Calculated properties

* mono-H-terminated Si(111), one H per top-layer Si, etch step (*Si)GeH2(OH) + HF(g) → *SiH + GeH2F(OH)(g) (HF breaking the last Ge-Si back bond), 1.15 nm² slab cell: transition-state theory on HSE06-D3(BJ)//r2SCAN+rVV10 (remark: r2SCAN+rVV10 missed its lab check on barriers) log10 of the reaction rate per free site (s⁻¹) from the gas at 1 Torr and 25 °C -23.1, log10 of the reaction rate per free site (s⁻¹) from the gas at 1 Torr and 250 °C -12.1, log10 of the reaction rate per free site (s⁻¹) from the gas at 1 Torr and 600 °C -6.1, base-10 logarithm of the forward rate constant in s⁻¹ at 25 °C, with the adsorbed state as the initial state -21.1, base-10 logarithm of the forward rate constant in s⁻¹ at 250 °C, with the adsorbed state as the initial state -6.7, base-10 logarithm of the forward rate constant in s⁻¹ at 600 °C, with the adsorbed state as the initial state 1.0